First-principles data

| Compound | System | Method | Remark | In 3d core-level binding energy shift relative to the In average in the defect-free film [eV] |
|---|---|---|---|---|
| low-density amorphous InGaZnO4 (5.53 g/cm³) | In atom (with a share of the trapped electrons; neighbours O at 2.17, 2.18, 2.18 and 2.24 Å; nearest metal Ga at 2.62 Å; 3.84 Å from the defect) at interstitial H (charge -1; as a hydroxyl; nearest metals Ga at 2.6 Å, Ga at 2.7 Å, Zn at 2.8 Å, In at 2.9 Å and In at 3.0 Å) | HSE06 ΔSCF on r²SCAN geometries | not checked against measurements; a learned potential made the glass; metals trap two of the electrons, and in HSE06 such forms are almost never as stable as charge +1; includes a lasting rearrangement of the glass; without the cell's charged background, about 0.2 eV higher per unit of positive charge | -0.45 |